{"compound": "c-Si", "system": "scandium at an interstitial site, charge 0, spin 3/2, about Td symmetry, nucleus: Si with 4 Si at 2.34 to 2.45 Å and 1 Sc at 2.79 Å, 2.79 Å from the atom with the most spin, mean of 6 alike", "method": "HSE06", "remark": "the ground state is unsure; sensitive to the k-mesh; the isotropic part lacks core polarization", "²⁹Si Fermi contact term [MHz]": 1.26, "A_dip(²⁹Si) (A∥ = A_iso + 2A_dip) [MHz]": -2.53}